DFT results

WC-type hafnium monosulfide, (11-20) facet, 11.7-Å-thick slab by hybrid DFT (HSE06) (remark: doubtful: it includes the strain energy of another functional's geometry) → specific surface energy 2.1 J/m²
2H-silver aluminate, (10-10) facet, 12.5-Å-thick slab by DFT (r2SCAN) → electron affinity 3.9 eV
HfZr2Ni4Ge2Si2 (Immm) by hybrid DFT (HSE06) → E_f -0.9 eV/atom
Ti-Pt-Au compound TiPtAu, (001) slab, film thickness ~8 Å, plane indexed on the ordered lattice, Ag replacing the outermost Au atoms by DFT (r2SCAN) → WF 4.4 eV
CuAlTe2 (Pm), sheet, 2 layers by rVV10 → ionization potential (IP) 4.6 eV
In5Ga3As8 (P3m1), Cd substituting for Ga, 1 in 6 by DFT-LDA → calculated highest occupied to lowest unoccupied eigenvalue gap 0.000 eV
A15 iron (Pm-3n), (001) facet, 7.2-Å-thick slab by r²SCAN+rVV10 → mean density of states in a window of roughly ±0.2 eV centred on EF 0.733 states/eV per atom, electron spin polarization in an energy window around EF -67.65 %, largest single-site spin moment (m_max) 3.099 μ_B
Cr-Rh compound CrRh3 (Pm-3m), substitutional vanadium on the Cr site, 1 in every 8 substituted by DFT (PBEsol) → a 3.742 Å, average of the 12 shortest interatomic distances from the doping site 2.648 Å, volumetric strain based on volume per atom 0.189 %
Zr-Ti-Pd compound ZrTiPd (I4mm) by EAM (force field) (remark: doubtful: it relaxed to a cell whose proportions differ from the given one's by over 8%) → stiffness matrix element C44 67.82 GPa, isotropic Poisson ratio (VRH) 0.412, polycrystalline longitudinal sound velocity 4.952 km s⁻¹, polycrystalline transverse sound velocity 1.915 km s⁻¹, elastic Debye temperature θD 242.9 K
SrYAgSe3 (strontium yttrium silver selenide) (P21/m) by DFT (PBEsol) → smallest interatomic separation 2.605 Å
Li2TeCl6 (P-31m) by HSE06+D3 → calculated band-gap energy 3.6 eV
In5P4Sb (Imm2) by MACE-MPA-0 (machine-learned potential) → elastic Debye temperature θD 246.0 K
NaLiInGaS4 (C2) by DFT (PBEsol) → a 8.434 Å, length of lattice vector b 10.47 Å, unit-cell parameter c 5.964 Å, density 3.055 g/cm^3, average nearest-neighbor distance ⟨dNN⟩ 2.397 Å, average distance between Na and its 4 nearest neighbours 2.674 Å
Hf3TiS7Se (Cm), neutral S vacancy (V_S) (site 3 of 7), 36-site supercell by HSE06+D3(BJ) → calculated highest occupied to lowest unoccupied eigenvalue gap 1.107 eV, net spin magnetisation per cell 2 μ_B, largest single-site spin moment (m_max) 0.731 μ_B
La2AlGaO6 (P21/c) by DFT (PBEsol) → E_f -3.1 eV/atom
Mn-Co-Sn compound MnCo2Sn (Fm-3m), substitutional Ga on the Sn site (Ga_Sn), doped with 12.5% gallium by DFT (PBEsol) → a 5.869 Å, average of the 8 shortest interatomic distances from the doping site 2.474 Å, volumetric strain based on volume per atom -1.582 %